Simulation summary

With PBEsol, we obtain for the (112̄0) surface of La₂FeSnO₆ (lanthanum iron tin oxide) (R3̄) (5.8 Å thick film) (remark: not the ground state) a surface formation energy of 0.80 J/m^2.